Simulation summary

Crystal & Space group & Case & Method & Remark & Result \\
\hline
MgO & Fm-3m & B on Mg's site next to Li on Mg's site, charge -1, spin 1/2, about Cs symmetry, nucleus: Mg with 6 O at 2.04 to 2.14 Å and 1 B at 2.51 Å, 2.51 Å from the atom with the most spin, mean of 2 alike & PBEsol on HSE06 geometries & - & quadrupole coupling eQVzz/h of ²⁵Mg -1.28 MHz; net spin on the atom (in its Voronoi cell) 0.009 electrons \\
cubic BN & - & Cu on B's site, charge -1, spin 1/2, about Cs symmetry, nucleus: B with 4 N at 1.51 to 1.59 Å, 2.58 Å from the atom with the most spin, mean of 2 alike, the higher in isotropic coupling's size of 2 such & HSE06 hybrid DFT & in a test radical the isotropic part was over 25% off the all-electron value & principal ¹¹B hyperfine value (smallest in size) -1.38 MHz; principal ¹¹B hyperfine value (middle in size) -3.97 MHz; principal ¹¹B hyperfine value (largest in size) -4.93 MHz; core-polarization part of the isotropic ¹¹B hyperfine coupling 0.39 MHz \\
beta-gallium oxide & No. 12 & V$_\text{O}$-Be$_\text{Ga}$ complex, on the Ga site with 6 O neighbours at a mean 2.00 Å and the O site with 3 Ga neighbours at a mean 1.87 Å, net spin 1 μB at charge 0 and 0 μB at charge -1, in a metastable form at charge 0 & r2SCAN meta-GGA & one charge is never the lowest (negative U) & mass-weighted displacement ΔQ between the charge states (0/-1) 3.04 amu^½ Å; largest displacement of an atom between the charge states (0/-1) 0.23 Å \\
thermal MoSi$_2$ ALD on Si-terminated hexagonal MoSi$_2$(10-11) using a Mo(C$_6$H$_6$)$_2$/SiH$_2$I$_2$ pulse sequence & - & doses: 10 Pa for 2 s then 100 Pa for 10 s, with 5 s purges & a mean-field microkinetic model on r2SCAN+rVV10//rev-vdW-DF2 (worse than guessing on published processes) & this model missed its lab check; the model has no sink for the precursor's carbon, so any that stays limits growth; some by-products' volatility is assumed; saturation is unsure, as dense layers rebuild the surface; no growth of MoSi2, with solid SiC favoured; that may be false, as this functional puts deposition too far uphill; the lack of growth may be false, as a ligand can't leave in the model & net Mo growth per cycle (300 °C) 0.00 atoms/nm²; net Si growth per cycle (300 °C) 0.0089 atoms/nm² \\
gaseous SbCl2(OtBu) & - & name: (tert-butoxo)dichloroantimony & binary-encounter-Bethe (BEB) theory on G0W0 levels//ωB97X-D3(BJ) & not checked against measurements & total electron-impact ionization cross section at 12 eV 0.524 Å²; total electron-impact ionization cross section at 15 eV 3.26 Å²; total electron-impact ionization cross section at 20 eV 8.97 Å²; total electron-impact ionization cross section at 30 eV 16.9 Å²; total electron-impact ionization cross section at 50 eV 23.2 Å²; total electron-impact ionization cross section at 70 eV 24.3 Å² \\
4H-silicon carbide & - & Ti$_\text{Si}$-Be$_\text{Si}$ complex, 4H polytype, charge 0, spin 1, on the hexagonal site of Si and the quasi-cubic site of Si, about Cs symmetry & r2SCAN on HSE06 geometries & - & net spin on all the Be atoms 0.10 electrons; net spin on all the C atoms 1.75 electrons; net spin on all the Si atoms 0.06 electrons; net spin on all the Ti atoms 0.10 electrons \\
the first transition state in the aqueous cleavage of the Si-Ge bond of Si(GeH3)(OH)2-GeH3 (a cluster model of SiGe) by water & - & 4 further explicit waters, in pure water, associative path; at this point: Si-O forms & ωB97M-V/SMD//B3LYP-D4 & - & Si-Ge Wiberg bond order (bond to the leaving group) 0.84; intrinsic atomic orbital charge on the central Si 1.19 e; intrinsic atomic orbital charge on the leaving Ge 0.06 e; Si-O Wiberg bond order (forming bond) 0.20 \\
gallium nitride & - & Mo$_\text{i}$, charge +1, spin 1/2, about C3v symmetry, nucleus: Ga with 4 N at 1.82 to 2.20 Å and 1 Mo at 2.30 Å, 2.3 Å from the atom with the most spin, mean of 3 alike & r2SCAN on HSE06 geometries & - & quadrupole coupling eQVzz/h of ⁶⁹Ga -80.4 MHz; net spin on the atom (in its Voronoi cell) 0.002 electrons \\